First-principles data

* α-Al₂O₃, Zn_Al–Zr_Al complex, charge -1, spin 1/2, about C1 symmetry, nucleus: Al with 6 O at 1.78 to 2.01 Å, 3.64 Å from the atom with the most spin: r²SCAN on HSE06 geometries (remark: the isotropic part lacks core polarization) isotropic ²⁷Al hyperfine coupling a 28.4 MHz, axial ²⁷Al hyperfine coupling b (A∥ = a + 2b) 1.26 MHz
* wurtzite AlN, Be_Al–Zn_Al complex, charge +1, spin 3/2, about Cs symmetry, nucleus: Al with 4 N at 1.87 to 1.90 Å, 1.89 Å from the atom with the most spin, mean of 2 alike: HSE06 hybrid DFT (remark: a lower, rearranged state exists; a state with opposed spins is lower; the ground state is unsure; the isotropic part lacks core polarization) isotropic ²⁷Al hyperfine coupling a -9.11 MHz, axial ²⁷Al hyperfine coupling b (A∥ = a + 2b) 0.37 MHz